Calculated properties

According to ωB97X-D3(BJ), the gas-phase addition reaction of MoO2F2 with H2 giving Mo(OH)2F2 has a ΔS_rxn at 298 K and 1 bar of -81.5 J/(mol K) and a zero-point vibrational energy contribution to the heat of reaction of 24.2 kJ/mol.
According to ωB97X-D3(BJ), the gas-phase ligand exchange Cu(acac)2 + SiH3N(CH3)2 → Cu(N(CH3)2)(acac) + SiH3OC(CH3)(CHC(CH3)(O)) (acac: acetylacetonate) has a ΔS_rxn at 298 K and 1 bar of 20.4 J/(mol K) and a zero-point vibrational energy contribution to the heat of reaction of -1.6 kJ/mol.
At the ωB97X-D3(BJ) level, the gas-phase reaction RuO4 + Si(NH2)(OSiH3)3 → RuO3(OSi(OSiH3)3)(NH2) (second reactant: a molecular model of an amino group on oxide; surface modeled: silicon oxynitride) (remark: a species has a lower, rearranged form) shows a ΔS_rxn at 298 K and 1 bar of -188.2 J/(mol K) and a zero-point vibrational energy contribution to the heat of reaction of 8.4 kJ/mol.
At the ωB97X-D3(BJ) level, the gas-phase ligand exchange via proton transfer WF6 + HN(CH3)2 → W(N(CH3)2)F5 + HF shows a ΔS_rxn at 298 K and 1 bar of -2.1 J/(mol K) and a zero-point vibrational energy contribution to the heat of reaction of -9.3 kJ/mol.